Al2V5 (space group #12); r²SCAN; formation energy per atom -0.2 eV/atom
SrLaScO4 (space group Cmc21); HSE06; formation energy per atom -3.4 eV/atom